At the rev-vdW-DF2//r2SCAN+rVV10 level, the reaction Hf(OiPr)4* → Hf vacancy + Hf(OiPr)4(g) at a top Hf atom (originally bonded to 6 F; already out on the surface, 6.3 Å from its lattice site) on fluorinated m-HfO2(-111) with 18.3 F/nm² (on a reconstructed surface, cell area 1.31 nm²) (remark: not checked against measurements; includes a rearrangement of the surface; the surface has many rebuilt forms, and lower ones may exist; the surface is metastable, as it has a lower form) shows an etch product desorption energy of 3.35 eV.